Task: estimate the DFT (r2SCAN) result for SrMgBi₂(1 0 2) in I4/mmm.
Answer: surface energy γ 0.5 J m⁻²

Q: What does AMSET without the carriers' screening of phonons (r²SCAN's bands fitted to HSE06's, with spin-orbit coupling) give for chalcopyrite LiGaTe₂ in I4̄2d?
A: The Fröhlich scattering fraction for electrons in the impurity-free crystal at 600 K is 89 %, the thermoelectric power factor (PF) anisotropy ratio, best/worst axis, with electron doping optimised for the best axis (AMSET, T = 600 K) is 1.7, the peak n-type thermoelectric power factor S²σ at 600 K along the most favorable axis, from AMSET is 17.6 μW/(cm K²), the electrical conductivity σ calculated with AMSET for 10¹⁹ cm⁻³ electron doping at 600 K is 18 S/cm and the electron mobility at n = 10¹⁹ cm⁻³ and 600 K (AMSET) is 11 cm2/V·s.

Q: What does derived from AMSET without the carriers' screening of phonons (r²SCAN's bands fitted to HSE06's, with spin-orbit coupling), and from the phonons' Boltzmann equation (r²SCAN+rVV10) give for ordered Mg₀.₇₅Hg₀.₂₅Te in I4̄2m (temperature: 300)?
A: The p-type zT_max at 600 K with κ_lat extrapolated from 300 K is 0.441.

Q: What does r²SCAN's bands fitted to HSE06's (with spin-orbit coupling) give for In2Ga4O9 in C2/m (temperature: 900, bands: hse06, carriers: electrons, doping: 19)?
A: The band gap used in the calculation (HSE06 with spin-orbit coupling) is 3.60 eV.

Task: estimate the DFT (r2SCAN) result for CdZn₂Te₃ in Cc.
Answer: density 5.66 g/cc, energy relative to competing phases 6 meV/atom and cohesive energy per atom 2.37 eV/atom

Q: What does DD-RSH-CAM with spin-orbit coupling give for wurtzite AlSb in P63mc?
A: The computed excess of the smallest direct bandgap over the fundamental bandgap at the DD-RSH-CAM level is 0.00 eV.

Q: What does r²SCAN+U give for Ni₄B₂S₆O₂₅ in P3̄?
A: The E_f is -1.6 eV/atom.

Task: estimate the hybrid DFT (HSE06) result for rock-salt CdS in Fm-3m.
Answer: computed bandgap 1.2 eV
As measured, CdS (hexagonal, P63mc) has a band gap of 2.42 eV.

Q: What does r²SCAN0 give for BaSr2O3 in P-3m1 (remark: without LO-TO splitting)?
A: The highest optical phonon frequency at Γ is 449 cm^-1.

Q: What does r²SCAN+rVV10 give for PdTeI2 in P-1?
A: The density is 6.47 g/cc, the energy relative to competing phases is 6 meV/atom and the cohesive energy per atom is 2.74 eV/atom.

Task: estimate the G0W0@r²SCAN result for orthorhombic CaTiO₃ in Pnma.
Answer: electron complexity factor (G0W0) 1.7, G₀W₀ conduction-band effective mass in the light-mass direction 0.77 m_e, largest principal electron effective mass (G₀W₀) 1.05 m_e, assured n-type complexity factor calculated with G0W0 1.7 and assured DOS mass md* for electrons from G₀W₀ 1.29 m_e

Q: What does Boltzmann equation in r²SCAN+rVV10 give for InAsSe in Pbam (temperature: 300)?
A: The mean phonon thermal conductivity κph at room temperature calculated using r2SCAN with van der Waals corrections is 4.4 W m⁻¹ K⁻¹, the minimum over directions of the lattice thermal conductivity κl at room temperature from r2SCAN Boltzmann transport is 1.01 W m⁻¹ K⁻¹, the max/min LTC anisotropy at room temperature (DFT-r2SCAN + BTE) is 10.66, the mean relative phonon linewidth at room temperature (BTE, r2SCAN) is 0.80 % and the Wigner coherence term as a fraction of the total lattice thermal conductivity at room temperature (r2SCAN, Boltzmann transport) is 2.00 %.

Task: estimate the r²SCAN with independent particles and HSE06's gap, at long wavelengths result for Rb2SbF5 in Cmcm (gap: HSE06, wavelength: 589, thickness: 500).
Answer: static refractive index in the independent-particle approximation 1.53 and independent-particle birefringence Δn in the long-wavelength limit 0.052

Q: What does DFT (r2SCAN) give for the (100) surface of Ta8Mn in I4/mmm (no spin)?
A: The surface energy γ is 2.7 J m⁻².

Task: estimate the r²SCANh, of the electrons alone, at long wavelengths result for LiLaW2O8 in P-1.
Answer: refractive index anisotropy (Δn) 0.058 and refr. index 1.935

Q: What does DFT (r2SCAN) give for HoScOs in P6̄2m?
A: The bulk modulus B is 110 GPa.